TiPt₆Zn₅ (space group C2/m)
functional: r²SCAN
shear modulus: 75.5 GPa
Young's modulus: 201 GPa
Poisson ratio: 0.33
density: 14.9 g/cm³
hydrostatic bulk modulus: 201 GPa
universal anisotropy index: 0.46

Ti₈RhPd₃ (space group P4/mmm)
functional: r²SCAN
shear modulus: 67.3 GPa
Young's modulus: 177 GPa
Poisson ratio: 0.31
density: 7.07 g/cm³
hydrostatic bulk modulus: 156 GPa
universal anisotropy index: 0.62